HSE06 ΔSCF on r2SCAN+rVV10 geometries gives a C atom (bonded to 3 H and C; 1.8 Å below the adsorbate-free surface's top heavy atom) of intact adsorbed Hf(MeCp)2Me(OMe) on dried amorphous SiO2, with strained, exposed Si and 1.4 free OH per nm² (coverage 0.69 per nm²) (remark: not checked against measurements; one small patch, and a learned potential made the glass; the surface is metastable, as it has a lower form) a core-level C 1s binding-energy shift (relative to C bonded to 3 H and C in gaseous Hf(MeCp)2Me(OMe)) of -0.63 eV.